Calculated properties

According to AM05, trigonal Co₃Pd₂Ge₃ (P3m1, #156) has a magnetization M of 0.25 μB per atom.
At the GGA-PBEsol level, orthorhombic MnFe₃PtNi₃ (Imm2, #44) shows a magnetization M of 1.59 μB per atom.
According to LAK, trigonal Ba₂CoZnO₂S₂ (P3m1, #156) has a magnetization M of 0.38 μB per atom.
According to N12, monoclinic TiCr₂MnO₈ (Cm, #8) has a magnetization M of 0.58 μB per atom.
At the GGA-PBEsol level, monoclinic CoCu₁₁ (C2/m, #12) (under biaxial strain of +4.5% in the (010) plane) shows a magnetization M of 0.11 μB per atom.
At the r²SCAN level, tetragonal CrFe₂Ru (I4̄m2, #119) (remark: doubtful) shows a magnetization M of 0.89 μB per atom.
According to LDA, tetragonal BaCuO₂ (P4/nmm, #129) has a magnetization M of 0.00 μB per atom.
According to GGA-PBEsol, cubic FeAl (Pm3̄m, #221) (under biaxial strain of +0.8% in the (111) plane) has a magnetization M of 0.35 μB per atom.
At the SCAN+rVV10 level, monoclinic Cd₂IrO₄ (P2/m, #10) (constrained to the Mn₂IrO₄ lattice) shows a magnetization M of 0.00 μB per atom.
At the HISS level, rhombohedral NiCo₂HfO₆ (R3, #146) (+2.4% biaxial strain in (0001), no Poisson relaxation) shows a magnetization M of 0.20 μB per atom.
At the HSE06 level, BaSrCo4O8 (P-3) (+3% uniaxial strain along [0001], other dimensions held) shows a magnetization M of 0.00 μB per atom.
According to r²SCAN, tetragonal Ti₄FeCu₃ (P4/mmm, #123) (remark: doubtful) has a magnetization M of 0.27 μB per atom.
At the GGA-PBEsol level, tetragonal CrNi₂Al₃ (P4/mmm, #123) (remark: not the ground state) shows a magnetization M of 0.00 μB per atom.
At the vdW-DF-C09 level, hexagonal Mo₃Co₂Ni (P6̄m2, #187) (constrained to the Mo₃Ru₂Ni lattice) shows a magnetization M of 0.17 μB per atom.
At the MS2 level, MnAu2Sn (Fm-3m) shows a magnetization M of 1.07 μB per atom.
At the GGA-PBEsol level, Ni5Co2Sn (I4/mmm) (at 10 GPa) shows a magnetization M of 0.60 μB per atom.